Simulation summary

With DFT-r2SCAN, we obtain for an O atom (bonded to 2 Ga and 1 Zn; 3.70 Å from the defect) at interstitial H (charge -1; as H on metal; nearest metals Zn at 1.7 Å, In at 2.0 Å, Zn at 2.1 Å, Ga at 2.7 Å and Ga at 3.4 Å) in amorphous InGaZnO4 (cooled at 270 K/ps) (remark: such values missed their lab check; a learned potential made the glass; usually not the lowest form at this charge) a ¹⁷O quadrupolar coupling constant C_Q of 6.16 MHz and an EFG tensor asymmetry of 0.33.